Calculated properties

ScZrP2(11-20) surface (R-3m), 9.2 Å slab by r2SCAN+SOC -> density of states within about 0.2 eV of the Fermi energy 0.317 states/eV per atom
SrIn5(10-10) surface (P6/mmm), 4.5 Å slab by HSE06 (remark: doubtful) -> density of states within about 0.2 eV of the Fermi energy 0.499 states/eV per atom
ScAu(110) surface (Pm-3m), 14.2 Å slab by PBEsol -> surface energy σ 1.29 J/m²
CoCrO4 (Cmcm) by PBEsol -> density of states within about 0.4 eV of the Fermi energy 0.504 states/eV per atom, spin polarisation of the electronic states near the Fermi level 24.18 %, maximum atom-resolved spin moment 0.380 μB